According to r2SCAN+SOC, ScGe (space group P21/m) has a mean density of states in a window of roughly ±0.4 eV centred on E_F of 0.473 states/eV per atom. At the LDA (VWN) level, Ti4RuPtSi4 (space group C2/m) shows a mean density of states in a window of roughly ±0.4 eV centred on E_F of 0.739 states/eV per atom.